{"formula": "bare Ru(0001) versus β-Si3N4(0001) with 6.0 OH and 6.0 NH per nm²", "case": "initial uptake of tricarbonyl(trimethylenemethane)ruthenium after the inhibitor bis(dimethylamino)dimethylsilane (100 Pa; a full layer wherever it stays), precursor at 10 Pa", "xc": "transition-state theory on r2SCAN+rVV10 (no better than guessing on published processes)", "remark": "this method missed its lab check on sticking probabilities; first steps on ideal surfaces, not a film's selectivity; the slab has a lower form; this approach missed its lab check on selectivity; uptake on Ru(0001) may be too high; uptake on hydroxylated Si3N4 may be too high", "log₁₀ of the uptake selectivity ratio, Ru(0001) over hydroxylated Si3N4, at 150 °C": 15.0, "log₁₀ of the uptake selectivity ratio, Ru(0001) over hydroxylated Si3N4, at 250 °C": 12.0, "log₁₀ of the uptake selectivity ratio, Ru(0001) over hydroxylated Si3N4, at 350 °C": 10.0}